compound  symmetry  functional  calculated density [g/cm^3]  E_compound − E_competing phases [meV/atom]  atomization energy per atom [eV atom⁻¹]  D(EF) [per eV per atom]
orthorhombic PtPd2Sr2  Immm, #71  DFT (r2SCAN)  8.38  39  4.21  0.28